[PtCl3(H2O)]− in water, four-coordinate square planar, total spin 0 / B3LYP-D4/C-PCM with no outer waters / minimum bond length r_min(Pt–Cl) 2.302 angstrom / Pt–Cl bond length (max) 2.347 angstrom / Pt–OH2 bond length 2.117 angstrom